Simulation summary

Al in #225, complex of substitutional Ru_Al with off-centre F_Al, 108-site supercell, 3.37 Å apart, on lattice sites 3.99 Å apart, sharing 2 host neighbours, F beside 3 Al
functional: r2SCAN meta-GGA
remark: this method missed its lab check on indium's pairs in Cu and Ag; may include binding to the vacancy beside F; may not be converged with the k-mesh
pair binding energy (positive when binding is favorable): 0.138 eV

InGaZnO4 in a low-density amorphous state at 5.53 g/cm³, Ga atom (bonded to 5 O; 3.92 Å from the defect) at an O vacancy holding one H (charge +1; as H on metal; the missing O was bonded to 3 In and 1 Ga; nearest metals Ga at 1.9 Å, In at 2.2 Å, In at 2.4 Å, In at 2.6 Å and Zn at 3.3 Å)
functional: r2SCAN meta-GGA
remark: not checked against measurements; a learned potential made the glass; includes a lasting rearrangement of the glass; without the cell's charged background, about 0.2 eV higher per unit of positive charge; with the core hole its sign may differ
Ga 1s binding energy shift without final-state effects, relative to the Ga average in the defect-free film: 0.05 eV
ΔEB(Ga 1s, initial state) with respect to the same site in the defect-free cell: -0.02 eV

wurtzite AlN in #186, Al_{i}, charge +2, spin 1/2, about C3v symmetry, nucleus: Al with 3 N at 1.83 Å and 6 Al at 2.41 Å, part of the defect and with the most spin
functional: r²SCAN on HSE06 geometries
remark: this charge is never the stable one; the isotropic part lacks core polarization
a_iso(²⁷Al): 1005 MHz
b(²⁷Al) = (A∥ − A_iso)/2: 47.9 MHz

HCHO adsorbed on fluorinated α-Al2O3(0001), with 15.3 bridging F per nm², coverage 0.73 per nm², intact
functional: rev-vdW-DF2//r²SCAN+rVV10
remark: not checked against measurements
binding energy to the surface (negative if bound): -0.16 eV

[CoF3(H2O)3] = [CoF3(OH)(H2O)2]⁻ + H⁺ in aqueous solution
functional: ωB97M-V/SMD//B3LYP-D4 with 12 explicit outer waters
remark: this method missed its lab check; the method's mean absolute error on like measurements is 1.6 log units; a species may have a lower form; a structure keeps a stray imaginary mode
pKa value at 25 °C: 8.5
standard Gibbs free energy of reaction at 25 °C: 48.3 kJ mol⁻¹

Ir_5/α-cristobalite SiO2(101), F coverage 4.9 per nm², lowest form found, unreacted with the surface
functional: DFT (PBEsol)
remark: the same calculation in r2SCAN+rVV10 missed its lab check; an atom lies within the surface; a lower flat form between the capping groups may have been missed; rests on an intact structure that is metastable against reacting with the surface; a cluster reacted with the surface in this method; the flat form may be barely stable, or a saddle; the flat form isn't level
energy gain per atom on clustering of isolated adatoms (positive if clustering is favourable): 3.11 eV
reaction energy for cluster(N) → cluster(N−1) + isolated adatom, all adsorbed: 4.19 eV

the reaction Ru(tmm)(CO)2* → Ru(tmm)(CO)* + CO* on Ru/Si-terminated CsCl-type RuSi(110), tmm: trimethylenemethane
functional: rev-vdW-DF2
Ru-C bond length in the transition state (breaking bond): 2.46 Å
ν‡ (magnitude of the imaginary frequency, fixed slab): 121 cm-1
net Bader charge of the adsorbate at the transition state: -0.82 e
zero-point energy correction to the forward activation energy: -0.01 eV

gas-phase reaction WOF4 + H2 → W(O)HF3 + HF
functional: CCSD(T)//PBE0-D3(BJ)
remark: not checked against measurements
ΔH(298 K) of reaction: 120.2 kJ mol⁻¹

diamond cubic Si in Fd-3m, Sc on Si's site, net spin 1 μB at charge 0 and 0 μB at charge -1
functional: HSE06 hybrid DFT
remark: such values missed their lab check
effective phonon energy ħΩ in charge state 0, along the 0/-1 configuration coordinate: 11 meV
reorganization energy in charge state -1, from the optimized geometry of charge state 0: 0.21 eV
Huang–Rhys factor in charge state -1, starting from the geometry of charge state 0: 15
effective phonon energy ħΩ in charge state -1, along the 0/-1 configuration coordinate: 14 meV
photoluminescence linewidth at 0 K for recombination of a conduction-band electron with the defect in charge state 0: 0.08 eV

bare bixbyite In2O3(111), etch step HBr(g) → Br (on 3 In) + H (on 1 O) (HBr splitting its H-Br bond, starting over In and O), 1.78 nm² cell
functional: r²SCAN+rVV10
ZPVE correction to ΔE_rxn (product relative to separated reactants): 0.16 eV

rock-salt MgO, C_{O}, charge -1, spin 1/2, about D3d symmetry, nucleus: Mg with 5 O at 2.10 to 2.17 Å and 1 C at 2.11 Å, 2.11 Å from the atom with the most spin, mean of 6 alike
functional: PBEsol on HSE06 geometries
remark: the isotropic part lacks core polarization
isotropic part of the ²⁵Mg hyperfine tensor: -7.06 MHz
axial component b of the ²⁵Mg hyperfine tensor (A∥ = A_iso + 2b): -1.25 MHz

bare W(110), reaction nPrCOOH → C4H7O* + O* + H* (in which further bonds part too; nPrCOOH = butanoic acid), 1.13 nm² cell
functional: RPBE//r²SCAN+rVV10
remark: not checked against measurements; other bonds change too
ΔEr for forming the adsorbed products from the non-interacting reactants, with the surface annealed: -3.06 eV

graphite(0001), one impact of a neutral 56 eV Ar atom, incident along the normal, aimed at a point 0.1 Å from the middle of the widest gap between the top atoms, on a line that passes 1.32 Å from C at the top and 1.36 Å from C at the top, slab at 0 K, depths below the host's highest atom, negative above it
functional: r²SCAN molecular dynamics
remark: the total energy wasn't well conserved; one trajectory, not a mean
kinetic energy of the target slab 37.3 fs into the simulation: 17.54 eV
kinetic energy of the target slab 78.1 fs into the simulation: 19.82 eV
kinetic energy of the target slab 105.5 fs into the simulation: 16.15 eV
kinetic energy of the target slab 116.1 fs into the simulation: 22.32 eV
kinetic energy of the target slab 127 fs into the simulation: 21.36 eV
kinetic energy of the target slab 148.8 fs into the simulation: 25.33 eV

bare TiN(100), reaction SiMe3Cl → SiC3H9* + Cl* (SiMe3Cl = chlorotrimethylsilane), 1.16 nm² cell, gas at 10 Pa
functional: transition-state theory on optB88-vdW//r²SCAN+rVV10
remark: r2SCAN+rVV10 missed its lab check on sticking probabilities; its electronic state is in doubt; with estimated vibrations
Arrhenius activation energy for reaction from the adsorbed state (250 °C): 1.04 eV
lg(k/s⁻¹) for the reaction starting from the adsorbed state, 250 °C: 1.6
lg(k_rev/s⁻¹), T = 250 °C: -3.9
log10 of the reaction probability per surface collision at 250 °C: -8.7

intact O2 molecule in the interstitial space of amorphous In–Ga–Zn oxide (In/Ga/Zn = 2/3/1), at a site beside a void where it rests at charge 0 as a triplet O2 molecule, with O bonded to no metal, and O bonded to no metal, Fermi level at the conduction band minimum, against O2 gas
functional: r2SCAN meta-GGA
remark: a learned potential made the glass; not checked against measurements, and a related check on crystals missed; without dispersion; one site in one model
formation energy at charge 0: 0.74 eV
formation energy at charge -1: 0.58 eV
formation energy at charge -2: -0.46 eV

SiH(GeH3)2-SiH3/F⁻ etch reaction (SiGe cluster model, Si-Si bond breaking, aqueous), 3 further explicit waters, etchant at 1 mol/L, associative path
functional: LC-ωPBE-D3(BJ)/SMD//B3LYP-D4
remark: this method missed its lab check; the vibrations don't confirm a saddle
ΔG‡(TS1) vs. separated reactants (Si–F formation, 25 °C): 69.3 kJ mol⁻¹